Computed values

- amorphous oxide with a metal composition of In:Ga:Zn = 1:3:6, Zn atom (bonded to 4 O; 3.62 Å from the defect) at interstitial H (charge -1; as a hydroxyl; nearest metals Zn at 2.6 Å, Zn at 2.7 Å, Zn at 2.9 Å, Ga at 3.0 Å and In at 3.2 Å): LAK on r2SCAN geometries (remark: such values missed their lab check; a learned potential made the glass; it may ionize in a larger cell; metals trap two of the electrons, and in HSE06 such forms are almost never as stable as charge +1) quadrupole coupling C_Q of ⁶⁷Zn 10.9 MHz